1. Zn₇S₄Se₃ [Cm], neutral S self-interstitial (Sᵢ), 28-atom cell: HSE06 largest displacement magnitude among host-lattice atoms 1.024 Å
2. YZr₃N₄ [Pm-3m], Sc-on-Zr substitution (Sc_Zr), 1 in 12: r²SCAN (remark: doubtful) ΔE_sub -0.5 eV
3. (110) Y₅Sc₄Rh₄ surface [I4/m], 8.3 Å film: r2SCAN+rVV10+SOC vacuum work function 3.0 eV
4. ordered Ta₀.₅Nb₀.₅As₀.₅P₀.₅ [P1], Hf-on-Nb substitution (Hf_Nb) (next to 2 As and 4 P), 1 in 12: r²SCAN (remark: doubtful: it includes the strain energy of another functional's geometry) ΔE_sub -0.4 eV
5. ordered Ga₀.₆₂₅Al₀.₃₇₅N [R3m], B-on-Ga substitution (B_Ga) (site 4 of 5), 20% B: GGA-PBEsol theoretical largest eigenvalue gap in the neighborhood of the Fermi level 2.237 eV, theoretical highest occupied to lowest unoccupied eigenvalue gap 2.237 eV
6. Pd7InGe2 [I4/mmm]: r²SCAN volume 16 Å3/atom
7. ScAg2ZnF7 [Imm2]: HSE06 theoretical largest eigenvalue gap in the neighborhood of the Fermi level 4.050 eV, theoretical highest occupied to lowest unoccupied eigenvalue gap 4.050 eV
8. (100) MgZn₅O₆ surface [C2/m], 12.8 Å film: r²SCAN theoretical energy gap 1.6 eV
9. Sc₅CCl₈ [C2/m], I-on-Cl substitution (I_Cl) (site 2 of 4), 1 in 16: GGA-PBEsol ΔE_sub 1.4 eV
10. CsCaSbCl₆ [P312], neutral missing Cl atom (v_Cl), 27-atom cell, from the pure elements: HSE06 formation energy E_f 2.7 eV
11. HfTiN₂Se [C2/m]: r2SCAN-L average DOS within approximately ±0.4 eV of the Fermi level 0.086 states/eV per atom
12. Ba₅Mg₄Ga [P4/mmm]: HSEsol+SOC (remark: doubtful) average DOS within approximately ±0.2 eV of the Fermi level 0.647 states/eV per atom
13. NaCl-type stannous selenide, Cr-on-Sn substitution (Cr_Sn), 1 in 16: HSE06 (remark: doubtful: it includes the strain energy of another functional's geometry) ΔE_sub -0.1 eV
14. TaV3Te8 [P-6m2], Sb substituting for Te (site 4 of 4), 1 in 24: r2SCAN+rVV10 (remark: doubtful) total spin moment ms of the cell 11.78 μB
15. Zn₂ZrSn₃O₁₀ [Cm]: GGA-PBEsol me* 0.31 m₀
16. Co₂Al₃ [R-3m]: r2SCAN+rVV10 net magnetic moment μ 0.4 μB/atom